Computed values

CCHCHCHCC(ads) → CCHCHCHC(ads) + C(ads) on Ru(0001) was studied in harmonic transition-state theory on optB88-vdW//rev-vdW-DF2 (remark: the same calculation in rev-vdW-DF2 missed its lab check on barriers), where its log10 of the forward rate constant in s⁻¹ (200 °C) equals 4.9, its log10 of the forward rate constant in s⁻¹ (300 °C) equals 6.4, its log10 of the forward rate constant in s⁻¹ (400 °C) equals 7.4 and its log10 of the backward rate constant in s⁻¹ (300 °C, per site at unit coverages) equals 0.1.

Within HSE06 ΔSCF on r2SCAN+rVV10 geometries, a C atom (bonded to 3 H and C) of intact adsorbed EtSH on clean AlN(10-10) (adsorbed at an areal density of 1.08/nm²) (remark: not checked against measurements; at best metastable, as a reacted form is lower) is found to have a core-level C 1s binding-energy shift (relative to C bonded to 3 H and C in gaseous EtSH) of -0.41 eV.

Within B2GP-PLYP-D3(BJ)//ωB97X-D3(BJ), the gas-phase ion-pair formation e⁻ + SnMe(OH)2 → Sn(OH)2⁻ + CH3⁺ + e⁻ (remark: not checked against measurements) is found to have a thermochemical threshold energy at 0 K of 9.97 eV.

Within r2SCAN+rVV10, RuCp2 adsorbed on amorphous SiO2 with 4.1 OH per nm² (molecular adsorption, coverage 0.69 nm⁻²) (remark: one small patch, and a learned potential made the glass; the surface is metastable, as it has a lower form) is found to have a deformation energy of the surface of 0.14 eV, a deformation energy of the adsorbate of 0.04 eV, an interaction energy of the deformed adsorbate and surface of -1.19 eV and a nonlocal dispersion term of the adsorption energy of -0.47 eV.

Within detailed balance with unit sticking on optB88-vdW//rev-vdW-DF2, SiHCl3 adsorbed on C54-TiSi2(111) with Si termination (remark: the same calculation in rev-vdW-DF2 missed its lab check on binding energies; an adsorbed state has a lower form, perhaps behind a barrier; a pose with a barely broken bond is lower; some starts fell apart, so it may be short-lived) is found to have a log10 of the desorption rate constant in s⁻¹ (200 °C) of 11.4, a log10 of the desorption rate constant in s⁻¹ (300 °C) of 12.1 and a log10 of the desorption rate constant in s⁻¹ (400 °C) of 12.6.

Fe substitutional at the S site of freestanding single-layer 2H-WS2 was studied in rev-vdW-DF2 (remark: not checked against measurements), where its formation energy when neutral (from bcc Fe and α-S) equals 4.30 eV.

one N atom replacing one O atom in amorphous In-Zn oxide (In:Zn atomic ratio 2:1) (n-type limit (E_F at the CBM), ½N2 and ½O2 reservoirs, O site with pre-defect bonds In–O 2.11, 2.14, 2.16 Å and Zn–O 2.39 Å) was studied in HSE (remark: a learned potential made the glass; not checked against measurements, and a related check on crystals missed; a single hole may be bound too weakly; one site in one model), where its formation energy (charge 0) equals 4.85 eV.

ZrO2 in the tetragonal P42/nmc structure with Ni replacing 3.12% of the cations, charge-balanced by vacancies on 1.56% of the O sites (fully relaxed, single Zr31NiO63 SQS) was studied in GGA-PBEsol (remark: the same calculation in r2SCAN+rVV10 missed its lab check), where its energy relative to the polar Pca21 phase equals 18.3 meV per formula unit.

Within r2SCAN with spin–orbit coupling + Boltzmann transport with a constant mean free path, ScRh6P4 [P-6, no. 174] (crystal structure from r2SCAN) (remark: the same calculation in r2SCAN missed its lab check; so anisotropic that a polycrystal's value can lie far from the mean) is found to have an apparent carrier density from the size of the mean Hall coefficient at 295 K of 1.33 ×10²² cm⁻³ and a Hall mobility at 295 K per nm of mean free path of 1.44 cm²/(V s).

A C atom (in C6H15HfN2; bonded to 3 H and C; C-C 1.51 Å) of the adsorbed product of the step O-Hf(NEtMe)3* → O-Hf(NEtMe)(NMeCHMe)* + HNEtMe (earlier: Hf(NEtMe)4 binds at O-H and loses NEtMe as HNEtMe) on hydroxylated monoclinic HfO2(-111), with 2.3 terminal OH and 2.3 bridging OH per nm² (coverage 0.76 per nm²) was studied in PBEsol ΔSCF on r2SCAN+rVV10 geometries (remark: its lab check passed, but had no case like this; the product may have lower forms), where its core-level C 1s binding energy (from the vacuum level of the adsorbate-free surface, calibrated to one measured line) equals 289.57 eV.

Within HSE, interstitial oxygen in amorphous indium gallium zinc oxide (In:Ga:Zn = 5:1:6) (at a site where it rests at charge 0 as a peroxide ion, with O bonded to In at 2.20 Å, In at 2.28 Å, In at 2.55 Å, and O bonded to In at 2.23 Å, In at 2.28 Å, Zn at 2.40 Å) (remark: a learned potential made the glass; not checked against measurements, and a related check on crystals missed; a single hole may be bound too weakly; one site in one model; includes a lasting rearrangement of the glass) is found to have a transition level below conduction band (-1/-2) of 1.44 eV and a transition level above valence band (-1/-2) of 0.78 eV.

AuTe2I [Pmma, no. 51] (r2SCAN-relaxed structure, b < c < a) was studied in PBEsol + Boltzmann transport with a constant relaxation time (remark: the same calculation in r2SCAN missed its lab check on Hall coefficients for a constant mean free path; without dispersion, so weakly bound layers or chains may lie too far apart; its Fermi surface is small, so slight doping could change this greatly; so anisotropic that a polycrystal's value can lie far from the mean), where its ordinary weak-field Hall coefficient at 295 K (negative if electron-like) (field along a) equals 43.4 ×10⁻¹⁰ m³/C, its ordinary weak-field Hall coefficient at 295 K (negative if electron-like) (field along b) equals -321 ×10⁻¹⁰ m³/C, its ordinary weak-field Hall coefficient at 295 K (negative if electron-like) (field along c) equals -113 ×10⁻¹⁰ m³/C and its ordinary weak-field Hall coefficient at 295 K (negative if electron-like) (averaged over directions) equals -130 ×10⁻¹⁰ m³/C.

A Ga atom (bonded to 5 O; 3.66 Å from the defect) at interstitial H (charge +1; as a hydroxyl; nearest metals Zn at 2.2 Å, In at 2.6 Å, Ga at 2.7 Å, In at 2.8 Å and Ga at 2.9 Å) in amorphous InGaZnO4 was studied in HSE06 on r2SCAN geometries (remark: such values missed their lab check; a learned potential made the glass), where its quadrupole coupling C_Q of ⁷¹Ga equals 19.3 MHz.

the gas-phase dissociative ionization e⁻ + disilazane → SiH3NH⁺ (rearranged) + SiH3 + 2 e⁻ was studied in CCSD(T)//ωB97X-D3(BJ) (remark: not checked against measurements), where its thermochemical threshold energy at 0 K equals 10.48 eV.

the CH3NHCH2/W(110) adsorption system was studied in rev-vdW-DF2, where its net Bader charge on the adsorbate equals -0.43 e, its work function change on adsorption (one adsorbate per 1.14 nm²) equals -0.86 eV and its highest harmonic wavenumber of the adsorbate equals 3324 cm-1.

the aqueous species Pt(C2H8N2)(H2O)2²⁺ (square planar, singlet, ligand bound by 2 amine N; ligand, in any protonation state: ethylenediamine) was studied in ωB97M-V/SMD//B3LYP-D4 with no outer waters, where its Wiberg bond order from Pt to the ligand's amine N equals 0.52 and its Wiberg bond order from Pt to water equals 0.29.

TaNiP2 [Pnma, no. 62] (r²SCAN meta-GGA geometry, axes labelled c, a, b from longest to shortest) was studied in HSE06 + Boltzmann transport with a constant mean free path (remark: not checked against measurements), where its transverse orbital magnetoresistance Δρ/ρ (averaged over three axes, with field times mean free path at 100 T nm) equals 1.6 %, its transverse orbital magnetoresistance Δρ/ρ (averaged over three axes, with field times mean free path at 1000 T nm) equals 52 %, its longitudinal orbital magnetoresistance Δρ/ρ (averaged over three axes, with field times mean free path at 100 T nm) equals 0.81 % and its longitudinal orbital magnetoresistance Δρ/ρ (averaged over three axes, with field times mean free path at 1000 T nm) equals 23 %.

Within DFT-LDA, scandium-doped wurtzite GaN (33.3% of cation sites) ((0001) film, -2% biaxial strain, Ga32Sc16N48 SQS cell, homogeneous polarization switching via the h-BN-like structure) is found to have a spontaneous polarization (half the charge switched along c) of 129.2 μC/cm².

The etch step (*Si)SnF3 + HF(g) → *SiH + SnF4(g) (HF breaking the last Sn-Si back bond; once the site has reacted with 2 F2; Sn in place of the reacting Si atom) on Si(100)-(2×1), with one F on each dimer atom (1.18 nm² cell) was studied in r2SCAN+rVV10 (remark: its k-points omit Γ, so the gap may be too wide; may include the relief of strain in an etched pit), where its highest occupied level of the slab (after the step, with any gaseous product gone, relative to vacuum) equals -6.77 eV and its lowest unoccupied level of the slab (after the step, with any gaseous product gone, relative to vacuum) equals -5.14 eV.

Within r2SCAN+rVV10, boron replacing sulfur in Ge4Se3S [P-1, no. 2] (ordered alloy) is found to have a Bader charge of the B atom (defect charge +1) of -0.17 e, a Bader charge of the B atom (defect charge -1) of -0.59 e, a Bader charge of the B atom (defect charge -2) of -0.66 e and a Bader charge of the B atom (defect charge -3) of -0.75 e.

Within r²SCAN, an O atom (bonded to 1 Ga and 2 Zn; 2.71 Å from the defect) at an O vacancy holding one H (charge -1; as H on metal; the missing O was bonded to 2 In and 1 Zn; nearest metals In at 1.7 Å, In at 2.1 Å, Zn at 2.1 Å, In at 3.4 Å and In at 3.5 Å) in amorphous indium gallium zinc oxide with an atomic ratio of In:Ga:Zn = 4:2:3 (remark: not checked against measurements; a learned potential made the glass; metals trap two of the electrons, and in HSE06 such forms are almost never as stable as charge +1; without the cell's charged background, about 0.2 eV higher per unit of positive charge; with the core hole its sign may differ) is found to have an initial-state O 1s binding-energy shift (relative to its element's mean in the defect-free film) of -0.42 eV and an initial-state O 1s binding-energy shift (relative to the same atom without the defect) of -0.01 eV.

Within PBEsol on r2SCAN+rVV10 geometries, a free-standing (111) film of 6 cation layers cut from polar orthorhombic (Pca21) Hf0.5Zr0.5O2 (polar axis c, Hf and Zr in alternate planes, 1×2 cell, with 2 × (OH⁻ added on the positive face and H⁺ added on the negative face) per 91 Å² cell) (remark: not checked against measurements) is found to have a surface energy (mean of both faces, relative to the crystal and free H2O at 0 K) of 0.97 J/m2, an energy relative to the bulk monoclinic (P21/c) phase and free H2O at 0 K of 283.2 meV per cation, an energy of the crystal that it was cut from relative to the bulk monoclinic (P21/c) phase of 55.2 meV per cation and an energy change from the bare film (per pair of charges put on the faces, taking up H2O, negative if favorable) of -2.347 eV.

w-GaN with 12.5% Ge and 4.17% compensating vacancies on the cation sublattice (stress-free, Ga40Ge6N48 SQS supercell, one configuration, monodomain) was studied in GGA-PBEsol (remark: the same calculation in r2SCAN+rVV10 missed its lab check), where its piezoelectric constant d33 equals 2.9 pm/V, its piezoelectric constant d31 equals -1.4 pm/V, its piezoelectric constant d15 equals -3.4 pm/V and its piezoelectric constant d33,f of a clamped film (along c) equals 2.23 pm/V.

Within scalar-relativistic CCSD(T), the isolated neutral He–Si diatomic system (lowest electronic state found, relative to the separated-atom limit) (remark: not checked against measurements) is found to have an interaction energy (0.25 Å apart) of 465.9 eV, an interaction energy (0.3 Å apart) of 331.1 eV, an interaction energy (0.35 Å apart) of 247.6 eV, an interaction energy (0.4 Å apart) of 189.7 eV, an interaction energy (0.45 Å apart) of 146.3 eV and an interaction energy (0.5 Å apart) of 112.6 eV.